At the rev-vdW-DF2 level, lead(II) oxide in #31 shows a computed electronic band gap of 1.74 eV. In experiments on PbO (tetragonal, P4/nmm), the band gap is 1.9 eV (indirect). According to r2SCAN, BaSrCrWO6 in #216 has a computed electronic band gap of 0.00 eV. At the vdW-DF3-opt2 level, InAlTe3 in #12 shows a computed electronic band gap of 0.00 eV. At the r2SCAN level, Cu2ZnGeTe4 in #31 shows a computed electronic band gap of 0.07 eV. At the GW (G0W0 from r²SCAN) level, BaHgO2 in #194 (start: r²SCAN) shows a computed electronic band gap of 4.50 eV. At the r²SCAN+rVV10 level, Cs2MnFeAs2 in #115 shows a computed electronic band gap of 0.00 eV. At the r²SCAN+rVV10 level, PbTaO4 in #194 shows a computed electronic band gap of 0.00 eV. At the r2SCAN level, InIrS3 in Pna21 shows a computed electronic band gap of 0.92 eV.